GGA-PBE gives PbRu3O8 [Cmmm] (-1.5% biaxial strain in the (001) plane) a theoretical energy gap of 0.0 eV.